| crystal | space group | functional | result |
|---|---|---|---|
| Ba3 Fe2 O8 Y1 | P-3m1 | r2SCAN+U | ⟨q_Bader⟩(Ba) 1.59 e; ⟨q_Bader⟩(Y) 2.19 e; ⟨q_Bader⟩(Fe) 1.77 e; ⟨q_Bader⟩(O) -1.31 e |
| YS2 (yttrium disulfide) | Pnma | r2SCAN meta-GGA | ⟨q_Bader⟩(Y) 2.03 e; ⟨q_Bader⟩(S) -1.01 e |
| Rb3 S6 Y2 Zr1 | C2/m | r2SCAN+rVV10 | ⟨q_Bader⟩(Rb) 0.78 e; ⟨q_Bader⟩(Y) 1.98 e; ⟨q_Bader⟩(Zr) 2.10 e; ⟨q_Bader⟩(S) -1.40 e |
| Ag2 Al1 Sr1 | P6_3/mmc | r2SCAN meta-GGA | ⟨q_Bader⟩(Sr) 1.41 e; ⟨q_Bader⟩(Ag) -1.10 e; ⟨q_Bader⟩(Al) 0.79 e |
| Ni1 Sc6 Sn2 | P-62m | r2SCAN meta-GGA | ⟨q_Bader⟩(Sc) 1.28 e; ⟨q_Bader⟩(Ni) -3.16 e; ⟨q_Bader⟩(Sn) -2.27 e |
| Ga1 Nd1 Pd1 | Pnma | r2SCAN meta-GGA | ⟨q_Bader⟩(Nd) 1.47 e; ⟨q_Bader⟩(Pd) -1.22 e; ⟨q_Bader⟩(Ga) -0.25 e |
| Mo1 Nb2 Zr1 | Immm | r2SCAN meta-GGA | ⟨q_Bader⟩(Zr) 1.03 e; ⟨q_Bader⟩(Nb) 0.00 e; ⟨q_Bader⟩(Mo) -1.03 e |
| Al8 Co1 La2 | P4/mmm | r2SCAN meta-GGA | ⟨q_Bader⟩(La) 0.90 e; ⟨q_Bader⟩(Co) -3.14 e; ⟨q_Bader⟩(Al) 0.17 e |